When a Zn atom (with a share of the trapped electrons; neighbours O at 1.93, 1.99 and 2.12 Å; nearest metal In at 2.69 Å; 2.92 Å from the defect) at interstitial H (charge -1; as a hydroxyl; nearest metals Ga at 2.5 Å, In at 2.6 Å, Zn at 2.8 Å, Zn at 2.9 Å and In at 3.1 Å) in amorphous InGaZnO4 is calculated with r²SCAN (remark: a learned potential made the glass; it may ionize in a larger cell; metals trap two of the electrons, and in HSE06 such forms are almost never as stable as charge +1), the additional s electron count in the atom's sphere compared with its defect-free value is 0.07.